Calculated properties

| compound | symmetry | theory | remark | maximum zone-center phonon frequency (no LO-TO splitting) [cm^-1] |
|---|---|---|---|---|
| tetragonal PdAs$_2$ | No. 139 | PBE+D3(BJ) | without LO-TO splitting | 169 |